vacant N site near the boundary between Al₂O₃ and GaN(0001), GaN (000-1) N-face against Al₂O₃, interface 2, 6.1 Å into GaN, site bonded to 4 Ga by HISS (remark: one site in one model; a metastable level in HSE06; not converged with the cell's size; the same calculation in HSE06 missed its lab check) -> transition level above valence band of GaN (+3/+2) 1.20 eV
wurtzite Ga₀.₇₅Sc₀.₂₅N alloyed with B at 4.17% of the cation sites, zero external stress, random alloy modelled by one Ga₃₄Sc₁₂B₂N₄₈ SQS, no domain walls by hybrid DFT (HSE06) (remark: not checked against measurements) -> piezoelectric constant e33 1.42 C/m², piezoelectric constant e31 -0.48 C/m², piezoelectric constant e15 -0.22 C/m², piezoelectric constant e31,f of a clamped film -1.10 C/m²
tungsten on the hafnium site near the interface of a-HfO₂ on a-InGa₃Zn₂O₈, 0.6 Å from interface 2 in a-HfO₂, coordinated by 6 O by hybrid DFT (HSE06) (remark: one site in one model; one charge is only metastable; this method missed its lab check) -> vertical level above valence band of amorphous InGa3Zn2O8 (charge 0 to +1) 2.42 eV, relaxation energy after the vertical transition (charge 0 to +1) 1.08 eV, mass-weighted displacement ΔQ between the charge states (+1/0) 3.1 amu^½ Å
Pt2Mo-type VNi₂ [Immm], crystal structure from r²SCAN, cell edges a, b, c in order of increasing length by LAK + Boltzmann transport with a constant mean free path (remark: not checked against measurements) -> transverse orbital magnetoresistance Δρ/ρ (averaged over three axes, with field times mean free path at 100 T nm) 0.38 %, transverse orbital magnetoresistance Δρ/ρ (averaged over three axes, with field times mean free path at 1000 T nm) 16 %, longitudinal orbital magnetoresistance Δρ/ρ (averaged over three axes, with field times mean free path at 100 T nm) 0.32 %, longitudinal orbital magnetoresistance Δρ/ρ (averaged over three axes, with field times mean free path at 1000 T nm) 12 %